[ωB97M-V//ωB97X-D3(BJ)] gas-phase fragmentation of the VF5⁻ anion to VF4⁻ and atomic fluorine (remark: not checked against measurements; far from the other functionals): dissociation energy (T = 0 K) = 3.67 eV
[ωB97M-V//ωB97X-D3(BJ)] gas-phase dissociation InCpCl2⁺ (rearranged) → InCl2 + Cp⁺ (remark: not checked against measurements): dissociation energy (T = 0 K) = 2.09 eV
[ωB97M-V//ωB97X-D3(BJ)] gas-phase dissociation GeH3(SMe)⁻ → GeH3⁻ + SMe (remark: not checked against measurements; the ion is at best metastable): dissociation energy (T = 0 K) = 1.20 eV
[ωB97M-V//ωB97X-D3(BJ)] gas-phase H atom loss from ReH⁺ to form Re⁺ (remark: not checked against measurements): dissociation energy (T = 0 K) = 2.45 eV
[ωB97M-V//ωB97X-D3(BJ)] gas-phase cleavage of Fe(C2H4)(CO)4⁺ into Fe(CO)4 and C2H4 with charge retention on C2H4 (remark: not checked against measurements; the double hybrid and the other functionals disagree; a ground state's spin is unsure): dissociation energy (T = 0 K) = 4.22 eV
[ωB97M-V//ωB97X-D3(BJ)] gas-phase reaction TiF4(C2H4)⁻ (weakly bound complex) → TiF3(C2H4)⁻ + F (remark: not checked against measurements): dissociation energy (T = 0 K) = 5.05 eV
[ωB97M-V//ωB97X-D3(BJ)] dissociation of gaseous HfHF3⁺ into HfHF2 and F⁺ (remark: not checked against measurements): dissociation energy (T = 0 K) = 13.41 eV
[ωB97M-V//ωB97X-D3(BJ)] loss of neutral CO from CoH(CO)⁻ to form CoH⁻ in the gas phase (remark: not checked against measurements; the double hybrid and the other functionals disagree; spin-contaminated; a ground state's spin is unsure): dissociation energy (T = 0 K) = 1.73 eV
[ωB97M-V//ωB97X-D3(BJ)] gas-phase dissociation AsH2(NMe2)⁻ → AsH2⁻ + NMe2 (remark: not checked against measurements; the ion is at best metastable): dissociation energy (T = 0 K) = 0.31 eV
[ωB97M-V//ωB97X-D3(BJ)] the gas-phase dissociation SiH2I⁺ → SiH2⁺ + I (remark: not checked against measurements): dissociation energy (T = 0 K) = 3.57 eV
[ωB97M-V//ωB97X-D3(BJ)] gas-phase dissociation TiMeF2⁺ → TiF2 + CH3⁺ (remark: not checked against measurements): dissociation energy (T = 0 K) = 4.08 eV
[ωB97M-V//ωB97X-D3(BJ)] gas-phase dissociation BH2(OEt)⁺ → BH2⁺ + OEt (remark: not checked against measurements; a structure keeps a stray imaginary mode): dissociation energy (T = 0 K) = 4.05 eV